Zr6SiSb2 [P-62m] | PBEsol | formation enthalpy: -0.79 eV/atom
titanium platinum cobalt germanide (TiPt2CoGe2) [P-6m2] | LDA | formation enthalpy: -0.29 eV/atom
Ca2MgGeN [P4/mmm] | optB86b-vdW | formation enthalpy: -0.80 eV/atom
La2CdZnBi2O2 [P-4m2] | MACE-MPA-0 (machine-learned potential) | formation enthalpy: -1.70 eV/atom
osmium iridium cobalt silicide (Os4IrCoSi2) [P-4m2] | HSE06 (remark: doubtful: it includes the strain energy of another functional's geometry) | formation enthalpy: 0.10 eV/atom
TaW2Re4 intermetallic [I4mm] | LDA (remark: doubtful: it includes the strain energy of another functional's geometry) | formation enthalpy: 0.09 eV/atom
TiNi2 intermetallic [Immm] | AM05 (remark: doubtful: it relaxed to a cell whose proportions differ from the given one's by over 8%) | formation enthalpy: -0.41 eV/atom
Al4N2AsSb [P-4m2] | MS-B86bl | formation enthalpy: -0.40 eV/atom
TaCu2Al5 intermetallic [I4/mmm] | SCAN+rVV10 (remark: doubtful: it includes the strain energy of another functional's geometry) | formation enthalpy: -0.24 eV/atom
Sn3SeTe5 [P3m1] | HSE06+D3(BJ) (remark: doubtful: it includes the strain energy of another functional's geometry) | formation enthalpy: -0.14 eV/atom
Bi4SeS [P-3m1] | r²SCAN (remark: doubtful: it includes the strain energy of another functional's geometry) | formation enthalpy: -0.16 eV/atom
strontium calcium tin oxide (SrCaSn2O6) [P4/mmm] | MACE-MPA-0 (machine-learned potential) | formation enthalpy: -2.29 eV/atom